Simulation summary

| formula | case | theory | remark | segregation energy from the film's middle (negative if favorable) [eV per In] |
|---|---|---|---|---|
| freestanding HfO2 membrane with (101) faces and 6 cation layers, derived from the tetragonal P42/nmc polymorph | orientation given for a 3.6 × 3.6 × 5.2 Å bulk cell, uncapped, indium doping in the outermost cation plane, 2 In in place of Hf with 1 oxygen vacancy per 45 Å² cell | r²SCAN+rVV10 | this method missed its lab check; includes the doped film's leaving its phase; the doped film is only metastable with the dopants in the middle | -1.507 |